Calculated properties

At the r²SCAN+rVV10 level, an unsupported MgO(100) film (NaCl structure, Fm-3m, 7 cation layers) (bare 3×3 supercell of 79 Å² with 1 Zn substituting for Mg, dopants in cation layer 2 from the surface) (remark: this method missed its lab check) shows a segregation energy from the film's middle (negative if favorable) of -0.043 eV per Zn.
At the one-shot HSE06 on r²SCAN+rVV10 orbitals and geometries level, a polar o-phase (Pca21) Hf0.5Zr0.5O2 (100) film with 6 layers of metal ions and vacuum on both sides (c as polar axis, alternating Hf and Zr planes, 1×2 cell, no passivation, 1 Zn for Hf with 1 O vacancy per cell of 51 Å², dopants in the sub-surface cation layer at the face lower in vacuum level before doping) (remark: the same calculation in r2SCAN+rVV10 missed its lab check; the doped film is only metastable with the dopants in the middle; includes a rearrangement of a face with the dopants in the middle) shows a segregation energy from the film's middle (negative if favorable) of -0.554 eV per Zn.